r2SCAN+rVV10 gives the etch step *NH + HBr(g) → Br (held as an anion, near the surface but with no covalent bond to it) + *NH-H (HBr splitting its H-Br bond) on GaN(10-10) surface with one NH2 on every surface Ga atom and one H on every surface N atom (simulation box with 0.99 nm² in-plane area) (remark: the saddle covers only a later part of the step; the saddle may be that of another motion) a N-H distance at the transition state (a bond that the reaction forms) of 1.10 Å and a Br-H distance at the transition state (a bond that the reaction breaks) of 2.14 Å.